Computed values

Formula  Symmetry  System  Theory  Result
AlGaMgO₄  Imma  -  MACE-MPA-0+D3(BJ) (machine-learned potential)  mean atomic volume 10 Å^3/atom
ilmenite-type SnMnO₃  -  -1.5% biaxial strain in the (0001) plane  MACE-MPA-0 (machine-learned potential)  strain energy 5.536 meV per atom; ⟨σ∥⟩ (tension positive) -4.714 GPa